amorphous In-Zn oxide (In:Zn = 1:3), Zn atom (bonded to 4 O and 1 H; to 4 O without the defect; 1.83 Å from the defect) at interstitial H (charge -1; as H on metal; nearest metals Zn at 1.6 Å, Zn at 1.8 Å, Zn at 1.8 Å, Zn at 2.5 Å and Zn at 3.3 Å) by r2SCAN (remark: not checked against measurements; a learned potential made the glass; usually not the lowest form at this charge; without the cell's charged background, about 0.2 eV higher per unit of positive charge; with the core hole its sign may differ) => ΔE_B(Zn 1s, initial state) with respect to the pristine-film Zn average 0.25 eV, Zn 1s BE shift (initial state only, same atom, defective minus pristine) -0.10 eV
amorphous form of InGaZnO4, Zn atom (bonded to 6 O; to 4 O without the defect; 3.64 Å from the defect) at interstitial H (charge -1; as H on metal; nearest metals In at 1.8 Å, In at 1.9 Å, Ga at 3.1 Å, Ga at 3.2 Å and Zn at 3.4 Å) by r2SCAN (remark: not checked against measurements; a learned potential made the glass; usually not the lowest form at this charge; includes a lasting rearrangement of the glass; without the cell's charged background, about 0.2 eV higher per unit of positive charge; with the core hole its sign may differ) => ΔE_B(Zn 1s, initial state) with respect to the pristine-film Zn average -0.28 eV, Zn 1s BE shift (initial state only, same atom, defective minus pristine) -0.13 eV
amorphous In-Ga-Zn oxide (In:Ga:Zn = 4:1:1), Zn atom (neighbours O at 1.86, 1.86 and 2.01 Å; nearest metal In at 3.02 Å; 2.51 Å from the defect) at an O vacancy (charge +2; the missing O was bonded to 3 In and 1 Zn; nearest metals In at 2.4 Å, In at 2.4 Å, In at 2.5 Å, Zn at 2.5 Å and Zn at 3.2 Å) by r2SCAN (remark: not checked against measurements; a learned potential made the glass; without the cell's charged background, about 0.2 eV higher per unit of positive charge; with the core hole its sign may differ) => ΔE_B(Zn 1s, initial state) with respect to the pristine-film Zn average 0.47 eV, Zn 1s BE shift (initial state only, same atom, defective minus pristine) 0.85 eV
amorphous indium gallium zinc oxide with an atomic ratio of In:Ga:Zn = 1:3:6, Zn atom (bonded to 4 O; 3.54 Å from the defect) at an O vacancy holding one H (charge +1; as H on metal; the missing O was bonded to 1 In, 1 Ga and 1 Zn; nearest metals Ga at 2.0 Å, Zn at 2.3 Å, In at 2.7 Å, Zn at 3.3 Å and Zn at 3.5 Å) by r2SCAN (remark: not checked against measurements; a learned potential made the glass; includes a lasting rearrangement of the glass; without the cell's charged background, about 0.2 eV higher per unit of positive charge; with the core hole its sign may differ) => ΔE_B(Zn 1s, initial state) with respect to the pristine-film Zn average 0.08 eV, Zn 1s BE shift (initial state only, same atom, defective minus pristine) 0.16 eV
amorphous In-Zn oxide (In:Zn = 1:2), Zn atom (bonded to 4 O; 3.90 Å from the defect) at an O vacancy holding two H (charge 0; as two H on metals; the missing O was bonded to 4 In; nearest metals In at 2.3 Å, In at 2.6 Å, In at 2.6 Å, In at 2.8 Å and Zn at 3.0 Å) by r2SCAN (remark: not checked against measurements; a learned potential made the glass; with the core hole its sign may differ) => ΔE_B(Zn 1s, initial state) with respect to the pristine-film Zn average 0.12 eV, Zn 1s BE shift (initial state only, same atom, defective minus pristine) 0.01 eV
amorphous Ga-Zn oxide (Ga:Zn = 1:2), Zn atom (bonded to 6 O; to 4 O without the defect; 2.65 Å from the defect) at interstitial H (charge -1; as a hydroxyl; nearest metals Ga at 2.3 Å, Zn at 2.3 Å, Zn at 2.4 Å, Zn at 2.6 Å and Zn at 2.7 Å) by r2SCAN (remark: not checked against measurements; a learned potential made the glass; metals trap two of the electrons, and in HSE06 such forms are almost never as stable as charge +1; includes a lasting rearrangement of the glass; without the cell's charged background, about 0.2 eV higher per unit of positive charge; with the core hole its sign may differ) => ΔE_B(Zn 1s, initial state) with respect to the pristine-film Zn average -0.34 eV, Zn 1s BE shift (initial state only, same atom, defective minus pristine) -0.29 eV
amorphous In-Ga-Zn oxide (In:Ga:Zn = 2:1:2), Zn atom (bonded to 5 O; 3.98 Å from the defect) at an O vacancy (charge 0; the missing O was bonded to 2 In, 1 Ga and 1 Zn; nearest metals Zn at 1.5 Å, In at 1.9 Å, Ga at 2.5 Å, In at 2.6 Å and Zn at 3.1 Å) by r2SCAN (remark: not checked against measurements; a learned potential made the glass; with the core hole its sign may differ) => ΔE_B(Zn 1s, initial state) with respect to the pristine-film Zn average -0.15 eV, Zn 1s BE shift (initial state only, same atom, defective minus pristine) -0.04 eV
amorphous indium gallium zinc oxide with an atomic ratio of In:Ga:Zn = 1:1:2, Zn atom (bonded to 4 O; 3.30 Å from the defect) at interstitial H (charge +1; as a hydroxyl; nearest metals In at 2.5 Å, Zn at 2.5 Å, Zn at 2.5 Å, Ga at 2.9 Å and In at 3.2 Å) by r2SCAN (remark: not checked against measurements; a learned potential made the glass; without the cell's charged background, about 0.2 eV higher per unit of positive charge; with the core hole its sign may differ) => ΔE_B(Zn 1s, initial state) with respect to the pristine-film Zn average 0.50 eV, Zn 1s BE shift (initial state only, same atom, defective minus pristine) 0.11 eV
amorphous In-Ga-Zn oxide (In:Ga:Zn = 5:1:6), Zn atom (bonded to 4 O; to 5 O without the defect; 2.38 Å from the defect) at an O vacancy holding one H (charge +1; as H on metal; the missing O was bonded to 2 In and 2 Zn; nearest metals Zn at 2.0 Å, In at 2.3 Å, Zn at 2.4 Å, In at 2.5 Å and Zn at 2.9 Å) by r2SCAN (remark: not checked against measurements; a learned potential made the glass; without the cell's charged background, about 0.2 eV higher per unit of positive charge; with the core hole its sign may differ) => ΔE_B(Zn 1s, initial state) with respect to the pristine-film Zn average 0.44 eV, Zn 1s BE shift (initial state only, same atom, defective minus pristine) 0.73 eV
amorphous In-Zn mixed oxide with a molar In-to-Zn ratio of 2:1, Zn atom (bonded to 4 O; 2.60 Å from the defect) at interstitial H (charge -1; as a hydroxyl; nearest metals In at 2.5 Å, Zn at 2.6 Å, In at 2.7 Å, In at 2.9 Å and In at 2.9 Å) by r2SCAN (remark: not checked against measurements; a learned potential made the glass; it may ionize in a larger cell; metals trap two of the electrons, and in HSE06 such forms are almost never as stable as charge +1; includes a lasting rearrangement of the glass; without the cell's charged background, about 0.2 eV higher per unit of positive charge; with the core hole its sign may differ) => ΔE_B(Zn 1s, initial state) with respect to the pristine-film Zn average 0.24 eV, Zn 1s BE shift (initial state only, same atom, defective minus pristine) -0.04 eV
amorphous indium gallium zinc oxide with an atomic ratio of In:Ga:Zn = 2:1:1, Zn atom (bonded to 4 O and 1 H; to 5 O without the defect; 2.08 Å from the defect) at an O vacancy holding two H (charge +2; as one H on metal and a hydroxyl; the missing O was bonded to 2 Ga and 1 Zn; nearest metals Ga at 1.8 Å, Ga at 1.9 Å, Zn at 2.1 Å, Ga at 2.5 Å and Ga at 3.7 Å) by r2SCAN (remark: not checked against measurements; a learned potential made the glass; without the cell's charged background, about 0.2 eV higher per unit of positive charge; with the core hole its sign may differ) => ΔE_B(Zn 1s, initial state) with respect to the pristine-film Zn average 0.94 eV, Zn 1s BE shift (initial state only, same atom, defective minus pristine) 0.66 eV
amorphous In-Zn oxide (In:Zn = 1:1), Zn atom (bonded to 4 O; 2.46 Å from the defect) at an O vacancy holding one H (charge +1; as H on metal; the missing O was bonded to 1 In and 3 Zn; nearest metals Zn at 1.7 Å, In at 2.2 Å, Zn at 2.4 Å, Zn at 2.5 Å and In at 3.3 Å) by r2SCAN (remark: not checked against measurements; a learned potential made the glass; without the cell's charged background, about 0.2 eV higher per unit of positive charge; with the core hole its sign may differ) => ΔE_B(Zn 1s, initial state) with respect to the pristine-film Zn average 0.22 eV, Zn 1s BE shift (initial state only, same atom, defective minus pristine) 0.47 eV
amorphous indium gallium zinc oxide with an atomic ratio of In:Ga:Zn = 3:1:1, Zn atom (bonded to 6 O; to 5 O without the defect; 3.15 Å from the defect) at an O vacancy holding one H (charge -1; as H on metal; the missing O was bonded to 2 In and 1 Zn; nearest metals In at 1.6 Å, In at 2.1 Å, In at 2.2 Å, Zn at 2.6 Å and Zn at 3.1 Å) by r2SCAN (remark: not checked against measurements; a learned potential made the glass; it may ionize in a larger cell; metals trap two of the electrons, and in HSE06 such forms are almost never as stable as charge +1; without the cell's charged background, about 0.2 eV higher per unit of positive charge; with the core hole its sign may differ) => ΔE_B(Zn 1s, initial state) with respect to the pristine-film Zn average -0.23 eV, Zn 1s BE shift (initial state only, same atom, defective minus pristine) -0.02 eV
amorphous indium gallium zinc oxide with an atomic ratio of In:Ga:Zn = 4:2:3, Zn atom (bonded to 3 O and 1 H; to 4 O without the defect; 1.82 Å from the defect) at an O vacancy holding one H (charge +1; as H on metal; the missing O was bonded to 2 In and 2 Zn; nearest metals Zn at 1.8 Å, Zn at 1.9 Å, In at 2.0 Å, In at 2.6 Å and In at 3.7 Å) by r2SCAN (remark: not checked against measurements; a learned potential made the glass; without the cell's charged background, about 0.2 eV higher per unit of positive charge; with the core hole its sign may differ) => ΔE_B(Zn 1s, initial state) with respect to the pristine-film Zn average 0.45 eV, Zn 1s BE shift (initial state only, same atom, defective minus pristine) 0.89 eV
amorphous indium gallium zinc oxide with an atomic ratio of In:Ga:Zn = 2:1:3, Zn atom (bonded to 5 O; to 6 O without the defect; 2.53 Å from the defect) at an O vacancy (charge +2; the missing O was bonded to 1 In, 1 Ga and 2 Zn; nearest metals Zn at 1.8 Å, In at 2.1 Å, Zn at 2.5 Å, Ga at 2.7 Å and Zn at 3.1 Å) by r2SCAN (remark: not checked against measurements; a learned potential made the glass; includes a lasting rearrangement of the glass; without the cell's charged background, about 0.2 eV higher per unit of positive charge; with the core hole its sign may differ) => ΔE_B(Zn 1s, initial state) with respect to the pristine-film Zn average 0.12 eV, Zn 1s BE shift (initial state only, same atom, defective minus pristine) 0.60 eV
amorphous indium gallium zinc oxide with an atomic ratio of In:Ga:Zn = 3:1:2, Zn atom (bonded to 5 O; 3.42 Å from the defect) at an O vacancy holding one H (charge -1; as H on metal; the missing O was bonded to 2 In and 1 Ga; nearest metals In at 2.0 Å, In at 2.3 Å, Ga at 2.4 Å, Ga at 3.0 Å and Zn at 3.5 Å) by r2SCAN (remark: not checked against measurements; a learned potential made the glass; metals trap two of the electrons, and in HSE06 such forms are almost never as stable as charge +1; without the cell's charged background, about 0.2 eV higher per unit of positive charge; with the core hole its sign may differ) => ΔE_B(Zn 1s, initial state) with respect to the pristine-film Zn average 0.02 eV, Zn 1s BE shift (initial state only, same atom, defective minus pristine) -0.01 eV
amorphous indium gallium zinc oxide with an atomic ratio of In:Ga:Zn = 1:1:4, Zn atom (neighbours O at 1.91, 1.91 and 1.99 Å; nearest metal Zn at 2.91 Å; 3.92 Å from the defect) at an O vacancy (charge +2; the missing O was bonded to 2 In, 1 Ga and 1 Zn; nearest metals In at 1.9 Å, Zn at 2.0 Å, Ga at 2.4 Å, In at 2.6 Å and Zn at 3.2 Å) by r2SCAN (remark: not checked against measurements; a learned potential made the glass; without the cell's charged background, about 0.2 eV higher per unit of positive charge; with the core hole its sign may differ) => ΔE_B(Zn 1s, initial state) with respect to the pristine-film Zn average 0.77 eV, Zn 1s BE shift (initial state only, same atom, defective minus pristine) 1.05 eV
amorphous indium gallium zinc oxide with an atomic ratio of In:Ga:Zn = 1:3:2, Zn atom (with a share of the trapped electrons; neighbours O at 1.97 and 2.02 Å; nearest metal In at 2.72 Å; 1.66 Å from the defect) at an O vacancy (charge 0; the missing O was bonded to 1 In, 1 Ga and 1 Zn; nearest metals Zn at 1.7 Å, In at 2.0 Å, Ga at 2.6 Å, Zn at 3.2 Å and Ga at 3.6 Å) by r2SCAN (remark: not checked against measurements; a learned potential made the glass; with the core hole its sign may differ) => ΔE_B(Zn 1s, initial state) with respect to the pristine-film Zn average 0.82 eV, Zn 1s BE shift (initial state only, same atom, defective minus pristine) 0.53 eV
amorphous indium gallium zinc oxide with an atomic ratio of In:Ga:Zn = 1:2:1, Zn atom (bonded to 4 O; 3.69 Å from the defect) at interstitial H (charge -1; as H on metal; nearest metals Ga at 1.7 Å, In at 2.1 Å, In at 2.4 Å, Zn at 2.8 Å and In at 3.0 Å) by r2SCAN (remark: not checked against measurements; a learned potential made the glass; usually not the lowest form at this charge; includes a lasting rearrangement of the glass; without the cell's charged background, about 0.2 eV higher per unit of positive charge; with the core hole its sign may differ) => ΔE_B(Zn 1s, initial state) with respect to the pristine-film Zn average 0.05 eV, Zn 1s BE shift (initial state only, same atom, defective minus pristine) -0.27 eV